Calculated properties

Within HISS, a Fe interstitial defect (Fe_i) in 4H-silicon carbide in P63mc, no. 186 (total spin moment of 3 μB in the +1 charge state and 2 μB in the 0 charge state, with a metastable structure in the +1 charge state) (remark: this method missed its lab check) is found to have a (0/+1) CTL above the VBM of 2.11 eV and a (0/+1) CTL below the CBM of 1.57 eV.